r2SCAN run on Cl_O defect in a-In-Zn-O (In/Zn = 1/5) (remark: a learned potential made the glass; not checked against measurements; the sites that gave a value needn't be typical) finished: standard deviation over sites of the reaction energy of filling the O vacancy (from ½Cl2, charge 0 when empty and +1 when filled, Fermi level at the conduction band minimum) = 0.19 eV, standard deviation over sites of the reaction energy of filling the O vacancy (from ½Cl2, charge +2 when empty and +1 when filled, Fermi level at the conduction band minimum) = 0.34 eV
r2SCAN run on O-site Cl dopant in amorphous InGaZnO (In/Ga/Zn = 3/1/1) (remark: a learned potential made the glass; not checked against measurements) finished: standard deviation over sites of the reaction energy of filling the O vacancy (from ½Cl2, charge +2 when empty and +1 when filled, Fermi level at the conduction band minimum) = 0.62 eV